r2SCAN+rVV10 gives LiZn₂InO₄ [R3̄m, No. 166] (partner: Pt(111)) a work of adhesion to Pt(111) (r2SCAN+rVV10) of 0.74 J/m^2, a r2SCAN+rVV10 wetting ratio with Pt(111) of 0.18 and an interface energy with Pt(111) (r2SCAN+rVV10) of 2.27 J/m^2.
r2SCAN+rVV10 predicts that hexagonal ZrO [P-62m] (partner: Pt(111), face: (1 0 1)) has a work of adhesion to Pt(111) (r2SCAN+rVV10) of 4.07 J/m^2, a r2SCAN+rVV10 wetting ratio with Pt(111) of 0.96 and an interface energy with Pt(111) (r2SCAN+rVV10) of -0.02 J/m^2.